Within r2SCAN, Zr5Zn (space group Cmmm) is found to have a bare Drude plasma energy of 3.00 eV, a minimum Drude plasma frequency over polarization directions of 2.85 eV, a lowest plasmon frequency of 15.83 eV, a plasmonic figure of merit −ε′/ε″ at 633 nm of 0.30, a solar-weighted absorptance of an optically thick sample of 36 % and a visible light transmission (VLT) through a 10 nm film of 21 %.
Within r2SCAN, Pt2 S2 Y7 (space group Imm2, no. 44) is found to have a bare Drude plasma energy of 2.02 eV, a minimum Drude plasma frequency over polarization directions of 1.02 eV, a lowest plasmon frequency of 14.06 eV, a solar-weighted absorptance of an optically thick sample of 52 %, a visible light transmission (VLT) through a 10 nm film of 39 % and a hyperbolic bandwidth of 0.00 eV.
Mo1 Pt1 Rh2 (space group Ama2, no. 40) was studied in r2SCAN, where its bare Drude plasma energy equals 3.40 eV, its minimum Drude plasma frequency over polarization directions equals 2.88 eV, its solar-weighted absorptance of an optically thick sample equals 33 %, its visible light transmission (VLT) through a 10 nm film equals 7 %, its hyperbolic bandwidth equals 0.00 eV and its avg. Im ε_inter for λ from 800 to 2500 nm equals 59.
Ga2 Ti1 V1 (space group P4/mmm, no. 123) was studied in r2SCAN, where its bare Drude plasma energy equals 3.87 eV, its minimum Drude plasma frequency over polarization directions equals 3.76 eV, its lowest plasmon frequency equals 16.15 eV, its solar-weighted absorptance of an optically thick sample equals 47 %, its visible light transmission (VLT) through a 10 nm film equals 26 % and its hyperbolic bandwidth equals 0.00 eV.
Within r2SCAN, Al1 Ga1 Sc1 (space group P-6m2, no. 187) is found to have a bare Drude plasma energy of 4.70 eV, a minimum Drude plasma frequency over polarization directions of 3.93 eV, a lowest plasmon frequency of 15.07 eV, a solar-weighted absorptance of an optically thick sample of 44 %, a visible light transmission (VLT) through a 10 nm film of 24 % and a hyperbolic bandwidth of 0.00 eV.
Within r2SCAN, Au6 Ni1 Zn5 (space group Immm, no. 71) is found to have a bare Drude plasma energy of 7.10 eV, a minimum Drude plasma frequency over polarization directions of 6.79 eV, a plasmonic figure of merit −ε′/ε″ at 633 nm of 1.4, a solar-weighted absorptance of an optically thick sample of 23 %, a visible light transmission (VLT) through a 10 nm film of 30 % and a hyperbolic bandwidth of 0.00 eV.
Within r2SCAN, Y3Ag2Ga (space group P-3m1) is found to have a bare Drude plasma energy of 3.74 eV, a minimum Drude plasma frequency over polarization directions of 3.52 eV, a lowest plasmon frequency of 11.58 eV, a plasmonic figure of merit −ε′/ε″ at 633 nm of 0.02, a solar-weighted absorptance of an optically thick sample of 47 % and a visible light transmission (VLT) through a 10 nm film of 35 %.
Pr3 Zn11 (space group Immm, no. 71) was studied in r2SCAN, where its bare Drude plasma energy equals 3.37 eV, its minimum Drude plasma frequency over polarization directions equals 2.72 eV, its lowest plasmon frequency equals 12.89 eV, its plasmonic figure of merit −ε′/ε″ at 633 nm equals 0.25, its solar-weighted absorptance of an optically thick sample equals 37 % and its visible light transmission (VLT) through a 10 nm film equals 20 %.
Within r2SCAN, Sc3IrGa2 (space group P4/mmm) is found to have a bare Drude plasma energy of 3.87 eV, a minimum Drude plasma frequency over polarization directions of 3.45 eV, a lowest plasmon frequency of 14.27 eV, a plasmonic figure of merit −ε′/ε″ at 633 nm of 0.02, a solar-weighted absorptance of an optically thick sample of 44 % and a visible light transmission (VLT) through a 10 nm film of 20 %.
Within r2SCAN, Ag2 Ba1 Ni3 (space group P6/mmm, no. 191) is found to have a bare Drude plasma energy of 3.31 eV, a minimum Drude plasma frequency over polarization directions of 2.97 eV, a lowest plasmon frequency of 9.22 eV, a plasmonic figure of merit −ε′/ε″ at 633 nm of 0.13, a solar-weighted absorptance of an optically thick sample of 43 % and a visible light transmission (VLT) through a 10 nm film of 28 %.
Within r2SCAN, Ga2 Sr3 Zn3 (space group Cmcm, no. 63) is found to have a bare Drude plasma energy of 3.02 eV, a minimum Drude plasma frequency over polarization directions of 2.03 eV, a lowest plasmon frequency of 11.28 eV, a plasmonic figure of merit −ε′/ε″ at 633 nm of 0.19, a solar-weighted absorptance of an optically thick sample of 41 % and a visible light transmission (VLT) through a 10 nm film of 28 %.
Ca1 Ge12 Pt4 (space group Im-3, no. 204) was studied in r2SCAN, where its bare Drude plasma energy equals 3.55 eV, its lowest plasmon frequency equals 17.26 eV, its plasmonic figure of merit −ε′/ε″ at 633 nm equals 0.00, its solar-weighted absorptance of an optically thick sample equals 37 %, its visible light transmission (VLT) through a 10 nm film equals 31 % and its avg. Im ε_inter for λ from 800 to 2500 nm equals 56.
TiPt4Zn3 (space group Pmma) was studied in r2SCAN, where its bare Drude plasma energy equals 4.08 eV, its minimum Drude plasma frequency over polarization directions equals 3.52 eV, its lowest plasmon frequency equals 13.29 eV, its solar-weighted absorptance of an optically thick sample equals 41 %, its visible light transmission (VLT) through a 10 nm film equals 21 % and its hyperbolic bandwidth equals 0.00 eV.
Hf4AlC2 (space group Cmcm) was studied in r2SCAN, where its bare Drude plasma energy equals 3.60 eV, its minimum Drude plasma frequency over polarization directions equals 2.85 eV, its lowest plasmon frequency equals 19.09 eV, its solar-weighted absorptance of an optically thick sample equals 51 %, its visible light transmission (VLT) through a 10 nm film equals 33 % and its hyperbolic bandwidth equals 0.00 eV.
Within r2SCAN, Al1 Ga1 Ti1 (space group I4_1/amd, no. 141) is found to have a bare Drude plasma energy of 3.48 eV, a minimum Drude plasma frequency over polarization directions of 2.78 eV, a lowest plasmon frequency of 16.18 eV, a solar-weighted absorptance of an optically thick sample of 43 %, a visible light transmission (VLT) through a 10 nm film of 24 % and a hyperbolic bandwidth of 0.00 eV.
Sc5SiSe4 (space group I4/m) was studied in r2SCAN, where its bare Drude plasma energy equals 4.08 eV, its minimum Drude plasma frequency over polarization directions equals 3.70 eV, its lowest plasmon frequency equals 18.15 eV, its solar-weighted absorptance of an optically thick sample equals 56 %, its visible light transmission (VLT) through a 10 nm film equals 48 % and its hyperbolic bandwidth equals 0.00 eV.
Rh2ZrSb (space group P63/mmc) was studied in r2SCAN, where its bare Drude plasma energy equals 4.12 eV, its minimum Drude plasma frequency over polarization directions equals 2.25 eV, its lowest plasmon frequency equals 13.80 eV, its solar-weighted absorptance of an optically thick sample equals 49 %, its visible light transmission (VLT) through a 10 nm film equals 32 % and its hyperbolic bandwidth equals 0.13 eV.
Within r2SCAN+rVV10, LaPd4Bi4 (space group I4/m) is found to have a bare Drude plasma energy of 3.22 eV, a minimum Drude plasma frequency over polarization directions of 2.75 eV, a lowest plasmon frequency of 10.79 eV, a plasmonic figure of merit −ε′/ε″ at 633 nm of 0.02, a solar-weighted absorptance of an optically thick sample of 44 % and a visible light transmission (VLT) through a 10 nm film of 27 %.
HfZrBi4 (space group P2/m) was studied in r2SCAN+rVV10, where its bare Drude plasma energy equals 5.25 eV, its minimum Drude plasma frequency over polarization directions equals 1.59 eV, its lowest plasmon frequency equals 15.63 eV, its plasmonic figure of merit −ε′/ε″ at 633 nm equals 0.13, its solar-weighted absorptance of an optically thick sample equals 43 % and its visible light transmission (VLT) through a 10 nm film equals 19 %.
Cr1 Ga1 Mn6 N2 (space group P4/mmm, no. 123) was studied in r2SCAN, where its bare Drude plasma energy equals 3.20 eV, its minimum Drude plasma frequency over polarization directions equals 2.60 eV, its lowest plasmon frequency equals 13.41 eV, its solar-weighted absorptance of an optically thick sample equals 52 %, its visible light transmission (VLT) through a 10 nm film equals 30 % and its hyperbolic bandwidth equals 0.00 eV.
Within r2SCAN, Au2 Na6 Pd1 (space group R-3m, no. 166) is found to have a bare Drude plasma energy of 4.06 eV, a minimum Drude plasma frequency over polarization directions of 3.38 eV, a lowest plasmon frequency of 7.34 eV, a plasmonic figure of merit −ε′/ε″ at 633 nm of 1.0, a solar-weighted absorptance of an optically thick sample of 37 % and a visible light transmission (VLT) through a 10 nm film of 52 %.
Within r2SCAN, Cu4 Si2 Y3 (space group C2/m, no. 12) is found to have a bare Drude plasma energy of 3.51 eV, a minimum Drude plasma frequency over polarization directions of 3.00 eV, a lowest plasmon frequency of 14.13 eV, a plasmonic figure of merit −ε′/ε″ at 633 nm of 0.66, a solar-weighted absorptance of an optically thick sample of 41 % and a visible light transmission (VLT) through a 10 nm film of 40 %.
CaAg11Zn (space group C2/m) was studied in r2SCAN, where its bare Drude plasma energy equals 6.29 eV, its minimum Drude plasma frequency over polarization directions equals 5.60 eV, its lowest plasmon frequency equals 7.52 eV, its plasmonic figure of merit −ε′/ε″ at 633 nm equals 3.1, its solar-weighted absorptance of an optically thick sample equals 15 % and its visible light transmission (VLT) through a 10 nm film equals 45 %.
Cu3MoS4 (space group P-43m) was studied in r2SCAN, where its bare Drude plasma energy equals 0.95 eV, its lowest plasmon frequency equals 0.42 eV, its transparency window width above the plasmon energy equals 0.00 eV, its solar-weighted absorptance of an optically thick sample equals 73 %, its visible light transmission (VLT) through a 10 nm film equals 63 % and its avg. Im ε_inter for λ from 800 to 2500 nm equals 1.9.
Sr2NiZnGa2 (space group Ibam) was studied in r2SCAN, where its bare Drude plasma energy equals 3.11 eV, its minimum Drude plasma frequency over polarization directions equals 2.15 eV, its lowest plasmon frequency equals 11.41 eV, its plasmonic figure of merit −ε′/ε″ at 633 nm equals 0.40, its solar-weighted absorptance of an optically thick sample equals 42 % and its visible light transmission (VLT) through a 10 nm film equals 35 %.
Ga1 Mg2 P2 Rh5 (space group P4/mbm, no. 127) was studied in r2SCAN, where its bare Drude plasma energy equals 3.94 eV, its minimum Drude plasma frequency over polarization directions equals 2.36 eV, its lowest plasmon frequency equals 19.89 eV, its plasmonic figure of merit −ε′/ε″ at 633 nm equals 0.03, its solar-weighted absorptance of an optically thick sample equals 44 % and its visible light transmission (VLT) through a 10 nm film equals 31 %.
Pt12 Sb1 Y3 (space group P4/mmm, no. 123) was studied in r2SCAN, where its bare Drude plasma energy equals 3.04 eV, its minimum Drude plasma frequency over polarization directions equals 2.51 eV, its lowest plasmon frequency equals 12.94 eV, its solar-weighted absorptance of an optically thick sample equals 44 %, its visible light transmission (VLT) through a 10 nm film equals 14 % and its hyperbolic bandwidth equals 0.00 eV.
Within r2SCAN, Ba3 In2 Mg4 (space group C2/m, no. 12) is found to have a bare Drude plasma energy of 2.43 eV, a minimum Drude plasma frequency over polarization directions of 2.37 eV, a lowest plasmon frequency of 9.55 eV, a plasmonic figure of merit −ε′/ε″ at 633 nm of 0.41, a solar-weighted absorptance of an optically thick sample of 42 % and a visible light transmission (VLT) through a 10 nm film of 38 %.
Al1 Fe2 Zr1 (space group Fm-3m, no. 225) was studied in r2SCAN, where its bare Drude plasma energy equals 2.99 eV, its lowest plasmon frequency equals 16.72 eV, its solar-weighted absorptance of an optically thick sample equals 45 %, its visible light transmission (VLT) through a 10 nm film equals 29 % and its avg. Im ε_inter for λ from 800 to 2500 nm equals 37.
Ag1 Pd6 Rh1 (space group P4/mmm, no. 123) was studied in r2SCAN, where its bare Drude plasma energy equals 5.07 eV, its minimum Drude plasma frequency over polarization directions equals 4.36 eV, its lowest plasmon frequency equals 7.63 eV, its plasmonic figure of merit −ε′/ε″ at 633 nm equals 0.78, its solar-weighted absorptance of an optically thick sample equals 27 % and its visible light transmission (VLT) through a 10 nm film equals 21 %.
Within r2SCAN, Au1 Mn5 S8 (space group F-43m, no. 216) is found to have a bare Drude plasma energy of 2.03 eV, a lowest plasmon frequency of 19.82 eV, a solar-weighted absorptance of an optically thick sample of 62 %, a visible light transmission (VLT) through a 10 nm film of 46 % and an avg. Im ε_inter for λ from 800 to 2500 nm of 12.
Within r2SCAN, Ba3 Ge4 In2 (space group C2/m, no. 12) is found to have a bare Drude plasma energy of 3.30 eV, a minimum Drude plasma frequency over polarization directions of 2.85 eV, a lowest plasmon frequency of 10.81 eV, a solar-weighted absorptance of an optically thick sample of 57 %, a visible light transmission (VLT) through a 10 nm film of 31 % and a hyperbolic bandwidth of 0.00 eV.